formula; space group; system; theory; remark; surface energy σ [J/m2]
AsGaIn2P2(10-10) slab; P-3m1; 9.9 Å thick film; AM05; doubtful: it includes the strain energy of another functional's geometry; 0.29
AlGeO3; P-31m; (11-20) surface, 7.3 Å film; r2SCAN; -; 1.60
V5Mo4; I4/mmm; (110) surface, 19.3 Å film; optPBE-vdW; doubtful: it includes the strain energy of another functional's geometry; 2.72
SeTeZn2(010) slab; Cm; 6.2 Å thick film; SG4; doubtful: it includes the strain energy of another functional's geometry; 0.33
GeTi2(001) slab; I4/mmm; 7.1 Å thick film; HISS; doubtful: it includes the strain energy of another functional's geometry; 1.72
LaTaO4; I41/a; (001) surface, 11.5 Å film; MACE-MPA-0+D3(BJ) (machine-learned potential); -; 0.98
Ti3IrCo2; P-3m1; (10-10) surface, 7.3 Å film; r2SCAN; doubtful; 2.59
GaIn2N5Sc2(100) slab; C2/m; 18.4 Å thick film; PBEsol; -; 2.63